First-principles data

Ge2Si5 (space group R3m), As substituting for Si (site 3 of 10), 1 in 30 by DFT-LDA (remark: doubtful: it includes the strain energy of another functional's geometry) -> ΔE_sub 0.6 eV
ordered SnSi₁.₅Ge₀.₅C₂ (space group Cm), N substituting for C (N_C) (site 4 of 4), 1 in every 12 substituted by r2SCAN+SOC (remark: doubtful: it includes the strain energy of another functional's geometry) -> ΔE_sub -0.2 eV
Ge3Si3N8 (space group P-6), S substituting for N (next to 3 Ge), 1 in 16 by WC (remark: doubtful: it includes the strain energy of another functional's geometry) -> ΔE_sub 3.4 eV
CdZn₅O₆ (space group P3m1), Y substituting for Zn (Y_Zn) (site 2 of 5), 1 in every 15 substituted by GGA-PBE (remark: doubtful) -> ΔE_sub -4.0 eV
Sr₂Pd₂In (space group P-1), Hg substituting for In (Hg_In), 1 in every 6 substituted by PET-MAD-S 1.6 (machine-learned potential) -> ΔE_sub 0.2 eV
TiTaW₂Mo₄ (space group R-3m), Hf substituting for Ti (Hf_Ti), 1 in every 4 substituted by r2SCAN meta-GGA (remark: doubtful: it includes the strain energy of another functional's geometry) -> ΔE_sub 0.4 eV
Y2Sc3N5 (space group C2/m), Zr substituting for Sc (site 1 of 2), 1 in 9 by GGA-PBEsol (remark: doubtful) -> ΔE_sub -0.7 eV
Ge₆SiC (space group P3m1), Ga substituting for Ge (Ga_Ge) (site 3 of 6), 1 in every 24 substituted by r2SCAN meta-GGA -> ΔE_sub 0.1 eV
ordered SnW₀.₅Mo₀.₅S₄ (space group Pmm2), Sb substituting for Sn (Sb_Sn) (site 1 of 2), 1 in every 4 substituted by optB88-vdW (remark: doubtful: it includes the strain energy of another functional's geometry) -> ΔE_sub 0.4 eV
ordered Ba₀.₅Sr₀.₅Si₂ (space group P2/m), Ge substituting for Si (Ge_Si) (site 1 of 2), 1 in every 16 substituted by SevenNet-0 (machine-learned potential) -> ΔE_sub -0.1 eV
palladium thiophosphate (space group P-3m1), As substituting for P (As_P), 1 in every 4 substituted by GGA-PBE (remark: doubtful: it includes the strain energy of another functional's geometry) -> ΔE_sub 1.1 eV
Ta₃Ge₅Si (space group C2), Hf substituting for Ta (Hf_Ta) (next to 7 Ge and 3 Si), 1 in every 9 substituted by MACE-MPA-0 (machine-learned potential) -> ΔE_sub -0.4 eV